DFT results

r²SCAN run on ScPt5Al2 (I4/mmm) finished: magnetization M = 0.0 μB/atom
r²SCAN run on MgZnO2 (Pna21) finished: magnetization M = 0.0 μB/atom
r²SCAN run on LaIrIn5 (P4/mmm) finished: magnetization M = 0.0 μB/atom
r2SCAN+D4 run on monoclinic Hf1 S1 Se2 (P2_1/m) finished: magnetization M = 0.0 μB/atom
r²SCAN run on tetragonal Ag2 Y1 (I4/mmm) finished: magnetization M = 0.0 μB/atom
r2SCAN+rVV10 run on tetragonal Bi1 Hg2 Li5 (P4/mmm) finished: magnetization M = 0.0 μB/atom
r2SCAN+rVV10 run on rhombohedral Ge1 Na1 P1 (R3m) finished: magnetization M = 0.0 μB/atom
r2SCAN+rVV10 run on tetragonal Cu2 Te6 Tl3 (I4/mmm) finished: magnetization M = 0.0 μB/atom
r²SCAN run on orthorhombic Cu3 S2 Te2 Ti1 (Cmm2) finished: magnetization M = 0.0 μB/atom
GGA-PBEsol run on orthorhombic F12 Mg4 Na3 Rb1 (Cmcm) finished: magnetization M = 0.0 μB/atom
GGA-PBEsol run on Sc2Sn7 (I-4m2) finished: magnetization M = 0.0 μB/atom
r²SCAN run on triclinic F3 In1 K1 (P-1) finished: magnetization M = 0.0 μB/atom
r²SCAN run on BaW3P3 (P63/m) finished: magnetization M = 0.0 μB/atom
r2SCAN+rVV10 run on orthorhombic Bi1 Li1 Yb1 (Pnma) finished: magnetization M = 0.0 μB/atom
GGA-PBEsol run on tetragonal Ba1 P1 Pt3 (P4mm) finished: magnetization M = 0.0 μB/atom
r²SCAN run on tetragonal Be2 Se4 Si1 (I-4) finished: magnetization M = 0.0 μB/atom
r2SCAN+rVV10 run on rhombohedral C1 Cl2 Zr2 (R-3m) finished: magnetization M = 0.0 μB/atom
HSE run on RbTa(AsO4)2 (P-3m1) finished: magnetization M = 0.0 μB/atom
HSE06+D3 run on orthorhombic Al1 Br2 Sb1 Zn1 (C222_1) finished: magnetization M = 0.0 μB/atom
BEEF-vdW run on tetragonal Cs1 Nb1 O6 W1 (P4_1) finished: magnetization M = 0.0 μB/atom
r²SCAN run on Pr(OH)3 (P63/m) (remark: 4f moments left out) finished: magnetization M = 0.0 μB/atom
r2SCAN+rVV10 run on rhombohedral Ga2 Li3 (R-3m) finished: magnetization M = 0.0 μB/atom
r2SCAN+rVV10 run on B1 potassium bromide finished: magnetization M = 0.0 μB/atom
r²SCAN run on rhombohedral Bi1 Li1 Te2 (R-3m) finished: magnetization M = 0.0 μB/atom